First-principles data

rev-vdW-DF2 predicts that MeCpH adsorbed on Pt(111) (MeCpH: 1-methylcyclopentadiene) has a shortest bond from adsorbate C to surface Pt of 2.10 Å and a longest C-C bond length within the adsorbate of 1.53 Å.